{"formula": "Ru substitutional for Si at the C11b MoSi₂ (211) twin boundary", "case": "solute concentration at the boundary of 1 atom/0.85 nm²", "xc": "r2SCAN", "remark": "not checked against measurements; may not be fully relaxed; the solute relaxes over 1 Å off that site", "E_seg at the most stable segregation site, relative to a substitutional site in bulk MoSi₂ (negative if bound) [eV]": -2.83}
{"formula": "antimony on Si sites in the tetragonal MoSi₂(110) / Ti-terminated TiN(111) coincidence interface", "case": "solute coverage 1 atom per 0.71 nm², 4:9 coincidence cell, 0.1° rotation, TiN strained 0.9% and 0.6%", "xc": "RPBE", "remark": "not checked against measurements; an idealized interface, with no sites tried inside the TiN", "E_seg at the most stable segregation site, relative to a substitutional site in bulk MoSi₂ (negative if bound) [eV]": -0.48}